Computed values

CrGa2Se4 (space group P-3m1), on the lattice of CrGa2S4; DFT-PBEsol; mean density of states in a window of roughly ±0.2 eV centred on E_F: 0.440 states/eV per atom; spin polarisation of the electronic states near the Fermi level: 53.14 %; largest atomic spin magnetic moment: 3.591 μB